First-principles data

| Crystal | Space group | Theory | Result |
|---|---|---|---|
| Nb3 O24 P6 Sb1 | Pc | r²SCAN | electron mass (at 7° from the normal to the ab plane) 9.5 m_e; electron mass (along b) 14 m_e; electron mass (at 7° from a) 15 m_e |
| In2 Pt5 S6 | P2<sub>1</sub>/c | r²SCAN | electron mass (at 8° from the normal to the bc plane) 0.47 m_e; electron mass (at 8° from c) 0.72 m_e; electron mass (along b) 2.1 m_e |
| Ta3SeBr4Cl3 | P3m1 | r2SCAN+rVV10 | electron mass (in the ab plane) 5.4 m_e; electron mass (along c) 1.5 m_e |
| As1 Cd1 Ge1 P1 | Cc | r²SCAN | electron mass (at 10° from the normal to the ab plane) 0.058 m_e; electron mass (at 10° from a) 0.074 m_e; electron mass (along b) 0.074 m_e |
| Ac1 K3 O6 Tl2 | C2/m | r²SCAN | electron mass (along b) 0.33 m_e; electron mass (at 24° from [101]) 0.34 m_e; electron mass (at 18° from [10−1]) 0.49 m_e |
| K2Fe(TeO4)2·2H2O | P-1 | r2SCAN+U | electron mass (at 15° from [1−1−1]) 0.59 m_e; electron mass (at 16° from the normal to the bc plane) 0.68 m_e; electron mass (at 6° from [01−1]) 0.71 m_e |
| Cl8 Cr1 Cu2 K1 | P-1 | r2SCAN+U+rVV10 | electron mass (along [10−1]) 4.5 m_e |
| Li4 O5 U1 | I4/m | r²SCAN | electron mass (along c) 49 m_e |
| C<sub>14</sub>H<sub>18</sub>O<sub>12</sub>S<sub>2</sub>Zn | P-1 | r2SCAN+rVV10 | electron mass (at 5° from a) 1.8 m_e; electron mass (at 26° from [01−1]) 9.2 m_e; electron mass (at 11° from [111]) 26 m_e |
| C<sub>8</sub>H<sub>7</sub>Co<sub>2</sub>O<sub>6</sub>P | Cc | r2SCAN+rVV10 | electron mass (along c) 18 m_e |
| Al1 Ba1 F5 | C2/c | r²SCAN | electron mass (at 18° from [10−1]) 0.76 m_e; electron mass (at 18° from [101]) 0.99 m_e; electron mass (along b) 1.1 m_e |
| Rb3La2AcTe6 | C2/m | r2SCAN+rVV10 | electron mass (along b) 0.53 m_e; electron mass (at 3° from a) 0.54 m_e; electron mass (at 3° from the normal to the ab plane) 0.68 m_e |
| C10H12Cl2CuN4O2 | P-1 | r2SCAN+rVV10 | electron mass (at 17° from a) 12 m_e; electron mass (at 18° from b) 14 m_e; electron mass (at 19° from the normal to the ab plane) 22 m_e |
| In2 S2 Te2 Zn1 | C2 | r2SCAN+rVV10 | electron mass (at 6° from a) 0.17 m_e; electron mass (along b) 0.21 m_e; electron mass (at 6° from the normal to the ab plane) 0.23 m_e |
| Ag1 Al2 Cu1 Te4 | I-4 | r2SCAN+rVV10 | electron mass (in the ab plane) 0.16 m_e; electron mass (along c) 0.16 m_e |
| F2 O6 Pt1 S2 | P-3 | r2SCAN+rVV10 | electron mass (in the ab plane) 35 m_e; electron mass (along c) 49 m_e |
| La1 O13 Pb4 Sb3 | R3m | r²SCAN | electron mass (in the ab plane) 0.42 m_e; electron mass (along c) 0.37 m_e |
| NaPbLaBr6 | P-31c | r2SCAN+rVV10 | electron mass (in the ab plane) 7.1 m_e; electron mass (along c) 4.6 m_e |
| Na3Sr3SbP2 | P-62m | r2SCAN+rVV10 | electron mass (in the ab plane) 0.62 m_e; electron mass (along c) 0.15 m_e |
| Ag1 O5 Se2 | Pbcn | r²SCAN | electron mass (along a) 3.9 m_e; electron mass (along c) 4.0 m_e; electron mass (along b) 7.5 m_e |
| B5H11 | P21/c | r2SCAN+rVV10 | electron mass (at 6° from the normal to the bc plane) 1.7 m_e; electron mass (along b) 6.4 m_e; electron mass (at 6° from c) 7.5 m_e |
| Br8 Hg2 Pd1 Rb2 | C2/m | r2SCAN+rVV10 | electron mass (along b) 0.69 m_e; electron mass (at 6° from the normal to the bc plane) 3.2 m_e |
| C2H7N5O4 | P21/c | r2SCAN+rVV10 | electron mass (at 9° from the normal to the ab plane) 17 m_e; electron mass (at 9° from a) 34 m_e |
| C<sub>5</sub>H<sub>4</sub>BrNO<sub>3</sub> | Pna2<sub>1</sub> | r2SCAN+rVV10 | electron mass (along c) 2.3 m_e; electron mass (along a) 11 m_e |
| Cs3 La1 N18 | P-1 | r²SCAN | electron mass (at 11° from [1−10]) 21 m_e; electron mass (at 8° from [11−1]) 40 m_e |
| Ag3Cr(PO4)2 | C2/m | r2SCAN+U | electron mass (along c) 0.55 m_e; electron mass (normal to the bc plane) 0.60 m_e; electron mass (along b) 0.78 m_e |
| C<sub>14</sub>H<sub>16</sub>N<sub>2</sub>O<sub>3</sub> | P-1 | r2SCAN+rVV10 | electron mass (at 6° from c) 3.0 m_e; electron mass (at 25° from the normal to the ac plane) 12 m_e; electron mass (at 3° from the normal to the bc plane) 38 m_e |
| Cr4 Cu3 O24 P6 | P-1 | r2SCAN+U | electron mass (at 16° from [1−11]) 46 m_e |
| Bi3 F1 O4 | P2/c | r²SCAN | electron mass (at 28° from [101]) 0.39 m_e; electron mass (along b) 0.51 m_e; electron mass (along [10−1]) 0.69 m_e |
| La3 N1 Se3 | C2/m | r2SCAN+rVV10 | electron mass (at 19° from c) 1.3 m_e; electron mass (along b) 1.6 m_e; electron mass (at 19° from the normal to the bc plane) 1.7 m_e |
| TbDyAg2Te4 | Cmm2 | r2SCAN+rVV10 | electron mass (along c) 0.32 m_e; electron mass (along a) 0.60 m_e; electron mass (along b) 0.83 m_e |
| C<sub>11</sub>H<sub>11</sub>ClO<sub>3</sub> | P2<sub>1</sub> | r2SCAN+rVV10 | electron mass (along a) 5.1 m_e; electron mass (along b) 8.2 m_e; electron mass (along c) 27 m_e |